vdW-DF2 gives C4H6Te4 [P21/c] an E_f of 0.2 eV/atom.